First-principles data

We ran PBEsol on AuNiBa6 (#163) and found that its density of states within about 0.4 eV of the Fermi energy is 0.919 states/eV per atom, its VRH shear modulus G is 8.30 GPa, its E_Hill is 20.79 GPa, its elastic modulus C11 is 24.68 GPa, its elastic modulus C12 is 8.39 GPa and its elastic modulus C13 is 7.86 GPa.
We ran rev-vdW-DF2 on GaAuTe2 (#72) and found that its mean atomic volume is 28 Å³/atom.
We ran r2SCAN on a neutral Cu vacancy (next to 8 Au and 6 Cu) in Au5Cu4Al (P4/mmm) (40-atom cell) and found that its average nearest-neighbor outward relaxation at the defect site is -0.035 Å and its largest displacement of a host atom is 0.137 Å.
We ran evGW0@r²SCAN on a Ca dopant on a Mg site in B4 MgSe (1 in 18) and found that its theoretical largest energy gap near the Fermi level is 4.475 eV and its theoretical HOMO-LUMO energy gap ΔE_HL is 4.475 eV. In the lab, undoped MgSe (zinc blende, F-43m) shows a band gap of 4.05 eV (300 K).
We ran r2SCAN on a neutral vacancy on the Pt sublattice (site 3 of 4) in Pt9Ti2Ge (#123) (24-atom cell, from the pure elements) and found that its E_f is 1.9 eV.
When a (100) slab of PtCoW2 (#139) (5.6 Å film) is calculated with r2SCAN, the mean nearest-neighbor separation is 2.612 Å, the height difference between the highest and lowest nuclei in the film is 3.690 Å and the shortest interatomic distance is 2.561 Å.
We ran r2SCAN on Mg substituting for Zn in Ni3ZnC (Pm-3m) (1 in 8) and found that its density of states within about 0.4 eV of the Fermi energy is 0.607 states/eV per atom.
We ran PET-OMat-S (machine-learned potential) on CoIr2Ru (#119) and found that its VRH shear modulus G is 178.1 GPa, its E_Hill is 439.3 GPa, its elastic modulus C11 is 442.2 GPa, its elastic modulus C12 is 187.3 GPa, its elastic modulus C13 is 189.0 GPa and its elastic modulus C33 is 456.7 GPa.
When a Ge dopant on a Fe site (next to 8 Fe) in D03 GaFe3 (16.7% Ge) is calculated with r2SCAN (remark: doubtful: this method may have relaxed the cell to another structure than the given one), the density of states within about 0.4 eV of the Fermi energy is 0.654 states/eV per atom, the near-E_F spin polarization is -50.90 %, the total magnetization of the cell is 12.18 μB and the largest local magnetic moment (spin contribution) is 2.796 μB.
We ran r2SCAN on a neutral Cu interstitial in Al7As5Sb2 (#8) (28-atom cell) and found that its largest displacement of a host atom is 0.138 Å.
We ran r²SCAN+SOC on the (100) surface of Ru2CuAl3 (P4/nmm) (10.6 Å film) (remark: doubtful) and found that its density of states within about 0.2 eV of the Fermi energy is 0.389 states/eV per atom.
We ran HSE06 on a (11-20) slab of Al4AgYGe2 (#166) (4.2 Å film) and found that its vacuum work function is 4.2 eV.
When RhLaSiN (#129) is calculated with SOGGA, the density of states within about 0.4 eV of the Fermi energy is 0.361 states/eV per atom.
When Sb substituting for Se (site 4 of 4) in Zr3S2Se4 (P3m1) (1 in 16) is calculated with r²SCAN+D3(BJ), the substitution energy is 2.7 eV.
When CaGeTe2 (#166) is calculated with HSE06, the theoretical largest energy gap near the Fermi level is 2.085 eV and the theoretical HOMO-LUMO energy gap ΔE_HL is 2.085 eV.
When an Al dopant on an In site in Ga4In2As3Sb3 (#157) (1 in 6) is calculated with HSE06, the substitution energy is -0.2 eV.